| Compound | Symmetry | lab value | Theory | Density [g/cm³] | Energy above competing phases [meV/atom] | Cohesive energy [eV/atom] |
|---|---|---|---|---|---|---|
| Zn2TiO4 | P4322 | Zn2TiO4 (spinel, Fd-3m): density 5.33 g/cm³ (X-ray density) | r²SCAN | 5.34 | 13 | 5.07 |